rubidium iron molybdate in P-3m1, no. 164 | r²SCAN (remark: the highest of several in any direction; with HSE06's ε∞) | longitudinal optical phonon frequency at the Γ point: 970 cm^-1